DFT results

Q: What does r2SCAN give for rhombohedral Na₃Cd₃OsO₈ (R3̄m)?
A: The nearest neighbours (Os–O) is 1.90 Å, the nearest neighbours (Cd–O) is 2.20 Å and the nearest neighbours (Na–O) is 2.37 Å.